When Sc5SnBi4(110) (I4/m, #87) (13.2 Å thick layer) is calculated with hybrid DFT (HSE06), the calculated band gap is 0.0 eV.